Simulation summary

ordered Sn0.5Ge0.2Si0.3 in Imm2, neutral vacant germanium site (Va_Ge) (site 2 of 2), 30-atom supercell, referenced to the pure elements by hybrid DFT (HSE06) (remark: doubtful: it includes the strain energy of another functional's geometry) => E_f 2.4 eV
Y3NO3 in R-3m, neutral vacant yttrium site (Va_Y) (next to 2 N and 4 O), 28-atom supercell, referenced to the pure elements by DFT (r2SCAN) => E_f 9.8 eV
CrAg3S4 in I-42m, neutral Ag vacancy (site 1 of 2), 32-atom cell, from the pure elements by MACE-MPA-0 (machine-learned potential) => E_f 0.4 eV
Mn2Nb Laves phase, neutral vacant manganese site (Va_Mn) (site 2 of 2), Nb-rich environment, 36 atoms per supercell by DFT (LDA) (remark: doubtful: it includes the strain energy of another functional's geometry) => E_f 2.5 eV
CuNiSr2As2 in P-6m2, neutral copper-on-arsenic antisite (Cu_As) (next to 3 Ni), 24-atom supercell, referenced to the pure elements by PET-MAD-S 1.6 (machine-learned potential) => E_f 3.0 eV
Hf2GeAs3 in P-4m2, neutral germanium-on-arsenic antisite (Ge_As) (8-fold site), 24-atom supercell, referenced to the pure elements by DFT (PBEsol) => E_f 0.3 eV
ordered TiIn0.5Ga0.5 in P4/mmm, neutral vacant titanium site (Va_Ti), 32-atom supercell, referenced to the pure elements by DFT (PBEsol) => E_f 1.7 eV
PtIr7 in Fm-3m, neutral platinum-on-iridium antisite (Pt_Ir) (next to 10 Ir and 2 Pt), Pt-rich environment, 32 atoms per supercell by OFR2 (remark: doubtful: it includes the strain energy of another functional's geometry) => E_f 0.1 eV
Na3Ba3SbBi2 in P31m, neutral interstitial oxygen atom (O_i), 27-atom supercell, referenced to the pure elements by DFT (PBEsol) => E_f -2.4 eV
GaPt6Ti in P4/mmm, neutral gallium-on-platinum antisite (Ga_Pt) (next to 2 Ga, 8 Pt and 2 Ti), 32-atom supercell, referenced to the pure elements by DFT (r2SCAN) (remark: doubtful) => E_f -0.4 eV
AlAuLa in Imm2, neutral vacant lanthanum site (Va_La) (12-fold site), 24-atom supercell, referenced to the pure elements by DFT (r2SCAN) => E_f 3.1 eV
Rh2LaP2 in P3_221, neutral phosphorus interstitial (P_i), 30-atom supercell, referenced to the pure elements by SCAN+rVV10 (remark: doubtful: it includes the strain energy of another functional's geometry) => E_f 1.3 eV
Hf3Rh3Ni2B in P-62m, neutral Ni vacancy, 27-atom cell, from the pure elements by DFT (r2SCAN) => E_f 1.6 eV
Sn3ZrS7Se in P3m1, neutral sulfur interstitial (S_i), 36-atom supercell, referenced to the pure elements by r2SCAN-L (remark: doubtful: it includes the strain energy of another functional's geometry) => E_f 1.5 eV
Al3Zn5La2 in P-4m2, neutral vacant aluminum site (Va_Al) (4-fold site), 40-atom supercell, referenced to the pure elements by DFT (LDA) (remark: doubtful: it includes the strain energy of another functional's geometry) => E_f 1.6 eV
Ru6MgAs4 in P-6m2, neutral magnesium-on-ruthenium antisite (Mg_Ru) (4-fold site), 33-atom supercell, referenced to the pure elements by hybrid DFT (HSE06) (remark: doubtful: it includes the strain energy of another functional's geometry) => E_f 0.0 eV